Calculated properties

PBE0-D3(BJ)//ωB97X-D3(BJ) gives the gas-phase dissociation AsCl → As + Cl (remark: not checked against measurements) a bond dissociation energy at 0 K of 3.23 eV. ωB97M-V//ωB97X-D3(BJ) gives the gas-phase dissociation MgH(NHMe) → MgH + NHMe (remark: not checked against measurements) a bond dissociation energy at 0 K of 3.25 eV. CCSD(T)//ωB97X-D3(BJ) gives gas-phase AlHI fragmenting into AlI and atomic hydrogen (remark: not checked against measurements) a bond dissociation energy at 0 K of 1.55 eV. B2GP-PLYP-D3(BJ)//ωB97X-D3(BJ) predicts that the gas-phase dissociation W(CO)5(NCMe) → W(CO)5 + MeCN (NCMe: acetonitrile) (remark: not checked against measurements) has a bond dissociation energy at 0 K of 1.64 eV.